Calculated properties

Calculations on a (001)-oriented surface of BeGeAs2 (P41212, No. 92) with DFT (r2SCAN) yield a surface energy σ of 0.7 J m-2.